{"formula": "Bi3 cluster on Ru(0001)", "case": "lowest form found, unreacted with the surface", "xc": "RPBE", "remark": "the same calculation in r2SCAN+rVV10 missed its lab check", "binding energy per atom against isolated adatoms (positive if bound) [eV]": 0.04, "energy to detach one atom as an isolated adatom [eV]": 0.06, "binding energy per atom against free atoms (positive if bound) [eV]": 3.64}
{"formula": "silver cluster (n = 3) on a bare GaN(10-10) substrate", "case": "lowest form found, unreacted with the surface", "xc": "rev-vdW-DF2", "remark": "the same calculation in r2SCAN+rVV10 missed its lab check", "binding energy per atom against isolated adatoms (positive if bound) [eV]": 0.53, "energy to detach one atom as an isolated adatom [eV]": 0.58, "energy per atom relative to the bulk metal [eV]": 0.78, "binding energy per atom against free atoms (positive if bound) [eV]": 1.99}
{"formula": "Cu_2 cluster on bare TaN(100) with a distorted cubic structure of the substrate", "case": "lowest form found, unreacted with the surface", "xc": "r2SCAN+rVV10", "remark": "this method missed its lab check; the slab's magnetism may be an artefact; a cluster changed between flat and heaped in this method; the heaped form may be barely stable, or a saddle; a soft, vacancy-free slab, unlike the real crystal", "binding energy per atom against isolated adatoms (positive if bound) [eV]": 0.49, "energy to detach one atom as an isolated adatom [eV]": 0.99, "energy per atom relative to the bulk metal [eV]": 1.25, "binding energy per atom against free atoms (positive if bound) [eV]": 2.88}
{"formula": "Cu_3 on TiN(111) whose next N layer is fully replaced by F", "case": "lowest form found, unreacted with the surface", "xc": "RPBE", "remark": "the same calculation in r2SCAN+rVV10 missed its lab check; a cluster changed between flat and heaped in this method; an idealized termination", "binding energy per atom against isolated adatoms (positive if bound) [eV]": 1.20, "energy to detach one atom as an isolated adatom [eV]": 1.53, "energy per atom relative to the bulk metal [eV]": 1.83, "binding energy per atom against free atoms (positive if bound) [eV]": 1.21}
{"formula": "adsorbed copper cluster of 4 atoms on single-layer WS2", "case": "lowest form found, unreacted with the surface", "xc": "r2SCAN+rVV10", "remark": "this method missed its lab check", "binding energy per atom against isolated adatoms (positive if bound) [eV]": 0.87, "energy per atom relative to the bulk metal [eV]": 1.82, "binding energy per atom against free atoms (positive if bound) [eV]": 2.31, "energy to split into adsorbed clusters of 2 and 2 atoms [eV]": 1.67}
{"formula": "a 4-atom Ir cluster on α-cristobalite SiO2(101) with 4.9 Cl per nm²", "case": "lowest form found, unreacted with the surface", "xc": "HSE06+D3(BJ)//r2SCAN+rVV10", "remark": "the same calculation in r2SCAN+rVV10 missed its lab check; a much lower form may have been missed; rests on an intact structure that is metastable against reacting with the surface; the heaped form may be barely stable, or a saddle", "binding energy per atom against isolated adatoms (positive if bound) [eV]": 1.70, "binding energy per atom against free atoms (positive if bound) [eV]": 3.25, "energy to split into adsorbed clusters of 2 and 2 atoms [eV]": 3.43}
{"formula": "molybdenum cluster (n = 6) on a bare ZrN(100) substrate", "case": "lowest form found, unreacted with the surface", "xc": "DFT (PBEsol)", "remark": "the same calculation in r2SCAN+rVV10 missed its lab check", "binding energy per atom against isolated adatoms (positive if bound) [eV]": 1.74, "energy to detach one atom as an isolated adatom [eV]": 2.08, "energy per atom relative to the bulk metal [eV]": 1.76, "binding energy per atom against free atoms (positive if bound) [eV]": 5.36, "energy to split into adsorbed clusters of 4 and 2 atoms [eV]": 1.88, "energy to split into adsorbed clusters of 3 and 3 atoms [eV]": 3.30}
{"formula": "6-atom ruthenium nucleus on the graphene surface", "case": "lowest form found, unreacted with the surface", "xc": "DFT (PBEsol)", "remark": "the same calculation in r2SCAN+rVV10 missed its lab check", "binding energy per atom against isolated adatoms (positive if bound) [eV]": 2.30, "energy per atom relative to the bulk metal [eV]": 3.14, "binding energy per atom against free atoms (positive if bound) [eV]": 4.63, "energy to split into adsorbed clusters of 4 and 2 atoms [eV]": 5.10, "energy to split into adsorbed clusters of 3 and 3 atoms [eV]": 4.85}
{"formula": "adsorbed ruthenium cluster of 3 atoms on single-layer MoSe2", "case": "lowest form found, unreacted with the surface", "xc": "DFT (PBEsol)", "remark": "the same calculation in r2SCAN+rVV10 missed its lab check", "binding energy per atom against isolated adatoms (positive if bound) [eV]": 1.00, "energy per atom relative to the bulk metal [eV]": 3.42, "binding energy per atom against free atoms (positive if bound) [eV]": 4.34}
{"formula": "a 2-atom Ta cluster on Si(111), with one H on each top Si atom", "case": "lowest form found, including any reaction with the surface", "xc": "r2SCAN+rVV10", "remark": "this method missed its lab check; it reacts with the surface, and a lower structure may well be missing", "binding energy per atom against isolated adatoms (positive if bound) [eV]": 0.77, "energy per atom relative to the bulk metal [eV]": 2.79, "binding energy per atom against free atoms (positive if bound) [eV]": 5.51}
{"formula": "Ru_6 on clean tetragonal W2N(001) (β-Mo2N structure)", "case": "lowest form found, unreacted with the surface", "xc": "RPBE", "remark": "the same calculation in r2SCAN+rVV10 missed its lab check; a larger cell may hold a lower, longer shape; rests on an intact structure that is metastable against reacting with the surface; the surface is metastable, as it has a lower form", "binding energy per atom against isolated adatoms (positive if bound) [eV]": 0.05, "energy to detach one atom as an isolated adatom [eV]": -0.21, "energy per atom relative to the bulk metal [eV]": 0.82, "binding energy per atom against free atoms (positive if bound) [eV]": 5.16, "energy to split into adsorbed clusters of 4 and 2 atoms [eV]": 0.76, "energy to split into adsorbed clusters of 3 and 3 atoms [eV]": 0.99}
{"formula": "a 3-atom Ru cluster on monolayer 1T-SnS2", "case": "lowest form found, unreacted with the surface", "xc": "DFT (PBEsol)", "remark": "the same calculation in r2SCAN+rVV10 missed its lab check; a much lower form may have been missed; rests on an intact structure that is metastable against reacting with the surface; its magnetic state differs between methods; the flat form isn't level", "binding energy per atom against isolated adatoms (positive if bound) [eV]": -0.62, "energy to detach one atom as an isolated adatom [eV]": 0.55, "energy per atom relative to the bulk metal [eV]": 2.22, "binding energy per atom against free atoms (positive if bound) [eV]": 5.55}
{"formula": "supported Au_3 cluster on bare β-phase Mo2N(001)", "case": "lowest form found, unreacted with the surface", "xc": "RPBE", "remark": "the same calculation in r2SCAN+rVV10 missed its lab check; the flat form isn't level", "binding energy per atom against isolated adatoms (positive if bound) [eV]": -0.23, "energy to detach one atom as an isolated adatom [eV]": 0.51, "energy per atom relative to the bulk metal [eV]": -0.22, "binding energy per atom against free atoms (positive if bound) [eV]": 2.68}
{"formula": "a 6-atom Mo cluster on W(110)", "case": "lowest form found, unreacted with the surface", "xc": "r2SCAN+rVV10", "remark": "this method missed its lab check; the program warned about an electronic state", "binding energy per atom against isolated adatoms (positive if bound) [eV]": 0.33, "energy to detach one atom as an isolated adatom [eV]": 0.61, "energy per atom relative to the bulk metal [eV]": 0.42, "binding energy per atom against free atoms (positive if bound) [eV]": 5.57, "energy to split into adsorbed clusters of 4 and 2 atoms [eV]": 0.71, "energy to split into adsorbed clusters of 3 and 3 atoms [eV]": 1.07}
{"formula": "3-atom W cluster on the bare m-HfO2(-111) surface", "case": "lowest form found, unreacted with the surface", "xc": "r2SCAN+rVV10", "remark": "this method missed its lab check; rests on an intact structure that is metastable against reacting with the surface; the flat form isn't level", "binding energy per atom against isolated adatoms (positive if bound) [eV]": 2.34, "energy to detach one atom as an isolated adatom [eV]": 3.89, "energy per atom relative to the bulk metal [eV]": 3.74, "binding energy per atom against free atoms (positive if bound) [eV]": 4.62}
{"formula": "Re5 cluster adsorbed on clean alpha-Al2O3(0001)", "case": "lowest form found, unreacted with the surface", "xc": "DFT (PBEsol)", "remark": "the same calculation in r2SCAN+rVV10 missed its lab check", "binding energy per atom against isolated adatoms (positive if bound) [eV]": 4.14, "energy to detach one atom as an isolated adatom [eV]": 5.57, "energy per atom relative to the bulk metal [eV]": 3.16, "binding energy per atom against free atoms (positive if bound) [eV]": 5.62, "energy to split into adsorbed clusters of 3 and 2 atoms [eV]": 5.30}
{"formula": "Ti5 cluster on Mo(110)", "case": "lowest form found, unreacted with the surface", "xc": "RPBE", "remark": "the same calculation in r2SCAN+rVV10 missed its lab check", "binding energy per atom against isolated adatoms (positive if bound) [eV]": 0.34, "energy to detach one atom as an isolated adatom [eV]": 0.32, "energy per atom relative to the bulk metal [eV]": -0.20, "binding energy per atom against free atoms (positive if bound) [eV]": 5.01, "energy to split into adsorbed clusters of 3 and 2 atoms [eV]": 0.66}
{"formula": "a 6-atom Mn cluster on monolayer MoS2", "case": "lowest form found, unreacted with the surface", "xc": "DFT (PBEsol)", "remark": "the same calculation in r2SCAN+rVV10 missed its lab check", "binding energy per atom against isolated adatoms (positive if bound) [eV]": 1.26, "energy to detach one atom as an isolated adatom [eV]": 1.51, "binding energy per atom against free atoms (positive if bound) [eV]": 2.64}
{"formula": "Ir_2 adsorbed on 4H-SiC(0001) precovered with 1 ML of H (one atop each topmost Si)", "case": "lowest form found, including any reaction with the surface", "xc": "DFT (PBEsol)", "remark": "the same calculation in r2SCAN+rVV10 missed its lab check; it reacts with the surface, and a lower structure may well be missing", "binding energy per atom against isolated adatoms (positive if bound) [eV]": 0.47, "energy per atom relative to the bulk metal [eV]": 1.98, "binding energy per atom against free atoms (positive if bound) [eV]": 6.39}
{"formula": "Ni_2 on one layer of hexagonal BN (h-BN)", "case": "lowest form found, unreacted with the surface", "xc": "r2SCAN+rVV10", "remark": "this method missed its lab check", "binding energy per atom against isolated adatoms (positive if bound) [eV]": 1.02, "energy to detach one atom as an isolated adatom [eV]": 2.03, "energy per atom relative to the bulk metal [eV]": 3.18, "binding energy per atom against free atoms (positive if bound) [eV]": 1.67}
{"formula": "Ir6 cluster on Cu(100)", "case": "lowest form found, unreacted with the surface", "xc": "r2SCAN+rVV10", "remark": "this method missed its lab check; a larger cell may hold a lower, longer shape", "binding energy per atom against isolated adatoms (positive if bound) [eV]": 1.28, "energy to detach one atom as an isolated adatom [eV]": 2.39, "energy per atom relative to the bulk metal [eV]": 1.27, "binding energy per atom against free atoms (positive if bound) [eV]": 6.31, "energy to split into adsorbed clusters of 4 and 2 atoms [eV]": 2.44}
{"formula": "W6 cluster on Ag(111)", "case": "lowest form found, unreacted with the surface", "xc": "RPBE", "remark": "the same calculation in r2SCAN+rVV10 missed its lab check; rests on an intact structure that is metastable against reacting with the surface", "binding energy per atom against isolated adatoms (positive if bound) [eV]": 3.18, "energy to detach one atom as an isolated adatom [eV]": 3.84, "energy per atom relative to the bulk metal [eV]": 2.62, "binding energy per atom against free atoms (positive if bound) [eV]": 5.03, "energy to split into adsorbed clusters of 4 and 2 atoms [eV]": 4.56, "energy to split into adsorbed clusters of 3 and 3 atoms [eV]": 3.96}
{"formula": "Sn3 cluster on Ta(110)", "case": "lowest form found, unreacted with the surface", "xc": "RPBE", "remark": "the same calculation in r2SCAN+rVV10 missed its lab check", "binding energy per atom against isolated adatoms (positive if bound) [eV]": 0.20, "energy to detach one atom as an isolated adatom [eV]": 0.33, "binding energy per atom against free atoms (positive if bound) [eV]": 3.79}
{"formula": "titanium cluster (n = 2) on a bare TiC(100) substrate", "case": "lowest form found, unreacted with the surface", "xc": "DFT (PBEsol)", "remark": "the same calculation in r2SCAN+rVV10 missed its lab check", "binding energy per atom against isolated adatoms (positive if bound) [eV]": 0.27, "energy to detach one atom as an isolated adatom [eV]": 0.54, "energy per atom relative to the bulk metal [eV]": 1.00, "binding energy per atom against free atoms (positive if bound) [eV]": 4.82}
{"formula": "adsorbed antimony cluster of 5 atoms on single-layer WSe2", "case": "lowest form found, unreacted with the surface", "xc": "rev-vdW-DF2", "remark": "the same calculation in r2SCAN+rVV10 missed its lab check", "binding energy per atom against isolated adatoms (positive if bound) [eV]": 2.12, "energy to detach one atom as an isolated adatom [eV]": 1.55, "binding energy per atom against free atoms (positive if bound) [eV]": 2.42, "energy to split into adsorbed clusters of 3 and 2 atoms [eV]": 2.12}
{"formula": "a 3-atom Ir cluster on bare AlN(10-10)", "case": "lowest form found, unreacted with the surface", "xc": "rev-vdW-DF2", "remark": "the same calculation in r2SCAN+rVV10 missed its lab check", "binding energy per atom against isolated adatoms (positive if bound) [eV]": 1.47, "energy to detach one atom as an isolated adatom [eV]": 2.31, "energy per atom relative to the bulk metal [eV]": 2.19, "binding energy per atom against free atoms (positive if bound) [eV]": 5.52}
{"formula": "Co5 cluster on Ti(0001)", "case": "lowest form found, unreacted with the surface", "xc": "DFT (PBEsol)", "remark": "the same calculation in r2SCAN+rVV10 missed its lab check; includes a change of the slab's own moment; a larger cell may hold a lower, longer shape; the program warned about an electronic state; the slab's magnetism may be an artefact; its magnetic state differs between methods", "binding energy per atom against isolated adatoms (positive if bound) [eV]": 0.06, "energy to detach one atom as an isolated adatom [eV]": 0.08}
{"formula": "copper cluster (n = 6) on a bare MgO(100) substrate", "case": "lowest form found, unreacted with the surface", "xc": "rev-vdW-DF2", "remark": "the same calculation in r2SCAN+rVV10 missed its lab check", "binding energy per atom against isolated adatoms (positive if bound) [eV]": 1.27, "energy to detach one atom as an isolated adatom [eV]": 2.00, "energy per atom relative to the bulk metal [eV]": 1.29, "binding energy per atom against free atoms (positive if bound) [eV]": 2.31, "energy to split into adsorbed clusters of 4 and 2 atoms [eV]": 1.77, "energy to split into adsorbed clusters of 3 and 3 atoms [eV]": 2.59}
{"formula": "3-atom silver cluster supported on the bare (10-10) surface of wurtzite ZnO", "case": "lowest form found, unreacted with the surface", "xc": "DFT (PBEsol)", "remark": "the same calculation in r2SCAN+rVV10 missed its lab check", "binding energy per atom against isolated adatoms (positive if bound) [eV]": 0.81, "energy to detach one atom as an isolated adatom [eV]": 0.79, "energy per atom relative to the bulk metal [eV]": 1.09, "binding energy per atom against free atoms (positive if bound) [eV]": 2.00}
{"formula": "a 4-atom Ni cluster on bare β-Si3N4(0001)", "case": "lowest form found, unreacted with the surface", "xc": "DFT (PBEsol)", "remark": "the same calculation in r2SCAN+rVV10 missed its lab check; the surface is metastable, as it has a lower form", "binding energy per atom against isolated adatoms (positive if bound) [eV]": -0.05, "energy to detach one atom as an isolated adatom [eV]": 0.06, "energy per atom relative to the bulk metal [eV]": 0.39, "binding energy per atom against free atoms (positive if bound) [eV]": 5.07, "energy to split into adsorbed clusters of 2 and 2 atoms [eV]": -0.02}